First-principles data

Boltzmann equation in PBEsol gives monoclinic zirconium oxide in P21/c (temperature: 300) a mean lattice thermal conductivity at 300 K by the Boltzmann equation in PBEsol of 10.11 W/(m K). In the lab, it shows a thermal conductivity of 7.1 W/(m K) (monoclinic, ceramic, 298 K, undoped).